compound & space group & method & result \\
\hline
CaAuGaAl & Amm2 & DFT (r2SCAN) & nearest neighbours (Au–Al) 2.62 Å; nearest neighbours (Ga–Ga) 2.68 Å; nearest neighbours (Ca–Au) 2.94 Å \\
Cs2FeTiS4 & Fddd & r2SCAN+rVV10 & nearest neighbours (Ti–S) 2.28 Å; nearest neighbours (Fe–S) 2.30 Å; nearest neighbours (Cs–S) 3.59 Å \\
Mg3PdGa3 & C2/m & DFT (r2SCAN) & nearest neighbours (Pd–Ga) 2.56 Å; nearest neighbours (Ga–Ga) 2.60 Å; nearest neighbours (Mg–Ga) 2.71 Å; nearest neighbours (Mg–Pd) 2.76 Å \\
HoYGeI2 & P3m1 & r2SCAN+rVV10 & nearest neighbours (Ho–Ge) 2.86 Å; nearest neighbours (Y–Ge) 2.88 Å; nearest neighbours (Ho–I) 3.13 Å; nearest neighbours (Y–I) 3.15 Å \\
Co3Al2Si3 & P-1 & DFT (r2SCAN) & nearest neighbours (Co–Si) 2.23 Å; nearest neighbours (Co–Al) 2.38 Å \\
La4NiPd & P4/mcc & DFT (r2SCAN) & nearest neighbours (La–Ni) 3.03 Å; nearest neighbours (La–Pd) 3.15 Å \\
Sc2Pt4GaSi3 & P-4m2 & DFT (r2SCAN) & nearest neighbours (Pt–Si) 2.29 Å; nearest neighbours (Pt–Ga) 2.49 Å; nearest neighbours (Sc–Si) 2.99 Å \\
Sr2C2I & P-1 & r2SCAN+rVV10 & nearest neighbours (C–C) 1.28 Å; nearest neighbours (Sr–C) 2.57 Å; nearest neighbours (Sr–I) 3.39 Å \\
MoTeSe & P-6m2 & r2SCAN+rVV10 & nearest neighbours (Mo–Se) 2.55 Å; nearest neighbours (Mo–Te) 2.70 Å \\
Zr5Ti & Amm2 & DFT (r2SCAN) & nearest neighbours (Zr–Ti) 3.11 Å; nearest neighbours (Zr–Zr) 3.11 Å \\
MoFe6Al5 & Cmmm & DFT (r2SCAN) & nearest neighbours (Fe–Al) 2.51 Å; nearest neighbours (Mo–Fe) 2.52 Å \\
CaCoIn4 & Cmcm & DFT (r2SCAN) & nearest neighbours (Co–In) 2.61 Å; nearest neighbours (In–In) 3.01 Å; nearest neighbours (Ca–In) 3.27 Å \\